Simulation summary

At the r2SCAN+rVV10 level, KAlSbH [No. 156] shows a total magnetic moment per atom of 0.00 μB per atom.
At the HSE06+D3 level, CsAs4O6F [No. 5] shows a total magnetic moment per atom of 0.00 μB per atom.
At the r²SCAN level, GdTiAs [No. 139] shows a total magnetic moment per atom of 0.00 μB per atom.
At the optB86b-vdW level, Y2AsI2 [No. 166] shows a total magnetic moment per atom of 0.00 μB per atom.
At the r²SCAN level, zinc-blende BeS [F-43m] shows a total magnetic moment per atom of 0.00 μB per atom.
According to GGA-PBE, Ni5Al [P2/m] has a total magnetic moment per atom of 0.33 μB per atom.
At the r²SCAN level, LiRhF4 [No. 14] shows a total magnetic moment per atom of 0.00 μB per atom.
According to r2SCAN+rVV10, CuAlSiTe4 [No. 82] has a total magnetic moment per atom of 0.00 μB per atom.
According to r2SCAN+rVV10, KTl2InCl4 [No. 44] has a total magnetic moment per atom of 0.00 μB per atom.
According to r²SCAN, CaHPO4 [No. 5] has a total magnetic moment per atom of 0.00 μB per atom.
According to r²SCAN, WMo2Fe2P5 [No. 187] (remark: the magnetic order is undecided) has a total magnetic moment per atom of 0.00 μB per atom.
According to r²SCAN, Li3Ba3Cu2P2 [No. 160] has a total magnetic moment per atom of 0.06 μB per atom.
At the r²SCAN level, LaPtGeSi2 [No. 44] shows a total magnetic moment per atom of 0.00 μB per atom.
At the r²SCAN level, NaLi2BaH5 [No. 123] shows a total magnetic moment per atom of 0.00 μB per atom.
According to r²SCAN, NdIr2P2 [No. 129] (remark: 4f moments left out) has a total magnetic moment per atom of 0.00 μB per atom.
According to r²SCAN, KTh2PaAs4 [No. 166] (remark: the magnetic order is undecided) has a total magnetic moment per atom of 0.00 μB per atom.
According to r2SCAN+rVV10, LiOsP [No. 129] has a total magnetic moment per atom of 0.00 μB per atom.
At the r²SCAN level, LaCuSi [I41md] shows a total magnetic moment per atom of 0.00 μB per atom.
At the r²SCAN level, CsAu [No. 225] shows a total magnetic moment per atom of 0.00 μB per atom.
According to r²SCAN, K6Gd4O9 [No. 12] has a total magnetic moment per atom of 0.00 μB per atom.
At the r²SCAN level, RbZnScF6 [F-43m] shows a total magnetic moment per atom of 0.00 μB per atom.
At the r2SCAN+rVV10 level, Ac2RuAl [No. 59] shows a total magnetic moment per atom of 0.00 μB per atom.
At the rev-vdW-DF2 level, 1T-PtTe2 shows a total magnetic moment per atom of 0.00 μB per atom.
According to r²SCAN, Cu6Ga4S9 [No. 1] has a total magnetic moment per atom of 0.00 μB per atom.
At the r²SCAN level, La4N2Te3 [C2/m] shows a total magnetic moment per atom of 0.00 μB per atom.
According to r²SCAN, KSrFe4P4 [No. 65] has a total magnetic moment per atom of 0.00 μB per atom.
At the r²SCAN level, Rb2ZrF6 [Fm-3m] shows a total magnetic moment per atom of 0.00 μB per atom.
At the r2SCAN+rVV10 level, RbBiO2 [No. 15] shows a total magnetic moment per atom of 0.00 μB per atom.
According to r²SCAN, cherepanovite (RhAs) has a total magnetic moment per atom of 0.00 μB per atom.
At the r²SCAN level, Ni5Sb2 [No. 12] shows a total magnetic moment per atom of 0.00 μB per atom.
At the r²SCAN level, Mn3Fe6Ga3Ge2 [Amm2] (remark: the magnetic order is undecided) shows a total magnetic moment per atom of 1.30 μB per atom.
At the r²SCAN level, Y3BiO4Br4 [No. 25] shows a total magnetic moment per atom of 0.00 μB per atom.